Simulation summary

| formula | system | functional | remark | As–Se distance for the scissile bond (attacked to departing atom) [Å] | As–H distance (attacked atom to the molecule's attacking atom) [Å] | interatomic distance between the reacting molecule's attacking H and the migrating H [Å] | r(leaving Se···transferred H) [Å] |
|---|---|---|---|---|---|---|---|
| amorphous As2Se3 | reaction As-Se + H2 → As-H + H-Se of one molecule with one As-Se bond, at one 2.67 Å bond picked for a low transition state, with the attacked As bonded to 3 Se, and the leaving Se to 2 As at an angle of 108° to the bond, in the product | r2SCAN+rVV10 | a learned potential made the glass | 3.56 | 1.54 | 2.59 | 1.50 |